Q: What does HSE06 on r²SCAN+rVV10 geometries give for BeO, layered hexagonal, buckling suppressed by constraint, Mg dopant on 16.7% of cation sites (fully relaxed, single Be40Mg8O48 SQS) (remark: not checked against measurements)?
A: The total energy relative to the wurtzite structure is 237.1 meV per formula unit.

Task: estimate the HSE06 on r²SCAN+rVV10 geometries result for rock salt ZnO with S on 4.17% of the anion sites (fully relaxed Zn48O46S2 supercell) (remark: the same calculation in r2SCAN+rVV10 missed its lab check).
Answer: total energy relative to the wurtzite structure 303.0 meV per formula unit

Q: What does r²SCAN+rVV10 give for layered hexagonal (held flat) GaN with Li on 8.33% of the cation sites and Ti on 16.7% of the cation sites (stress-free, one quasi-random Ga36Ti8Li4N48 cell) (remark: not checked against measurements)?
A: The total energy relative to the wurtzite structure is 284.6 meV per formula unit.

Task: estimate the DFT (r2SCAN) result for layered hexagonal (held flat) AlN with B on 4.17% of the cation sites and Y on 4.17% of the cation sites (stress-free, one quasi-random Al44B2Y2N48 cell) (remark: not checked against measurements).
Answer: total energy relative to the wurtzite structure 270.1 meV per formula unit

Task: estimate the DFT (PBEsol) result for layered hexagonal (held flat) BeO with Zn on 41.7% of the cation sites (stress-free, one quasi-random Be28Zn20O48 cell) (remark: not checked against measurements).
Answer: total energy relative to the wurtzite structure 248.4 meV per formula unit

Task: estimate the DFT (PBEsol) result for layered hexagonal (held flat) GaN with Be on 8.33% of the cation sites and Si on 8.33% of the cation sites (stress-free, one quasi-random Ga40Be4Si4N48 cell) (remark: not checked against measurements).
Answer: total energy relative to the wurtzite structure 433.1 meV per formula unit

Task: estimate the DFT (PBEsol) result for layered hexagonal Al0.75Sc0.25N co-doped with 8.33 cat% Ca and 8.33 cat% Zr, held flat (fully relaxed, single Al28Sc12Zr4Ca4N48 SQS) (remark: not checked against measurements).
Answer: total energy relative to the wurtzite structure 45.4 meV per formula unit

Task: estimate the HSE06 on r²SCAN+rVV10 geometries result for AlN, layered hexagonal, buckling suppressed by constraint, Sb dopant on 4.17% of cation sites (fully relaxed, single Al46Sb2N48 SQS) (remark: not checked against measurements).
Answer: total energy relative to the wurtzite structure 271.8 meV per formula unit

Q: What does r²SCAN+rVV10 give for ZnS, layered hexagonal, buckling suppressed by constraint, Mg dopant on 8.33% of cation sites (fully relaxed, single Zn44Mg4S48 SQS) (remark: not checked against measurements)?
A: The total energy relative to the wurtzite structure is 323.6 meV per formula unit.

Q: What does HSE06 on r²SCAN+rVV10 geometries give for layered hexagonal (held flat) Zn0.67Mg0.33O with Li on 8.33% of the cation sites and compensating vacancies on 4.17% of the O sites (stress-free, one quasi-random Zn28Mg16Li4O46 cell) (remark: not checked against measurements)?
A: The total energy relative to the wurtzite structure is 49.7 meV per formula unit.